Simulation summary

We ran HSE06@PBE on chalcopyrite AgGaS2 (I-42d) (started as I-42d) and found that its calculated E_g (direct) is 2.019 eV. Experimentally, it has a band gap of 2.7 eV (300 K, thermal gap).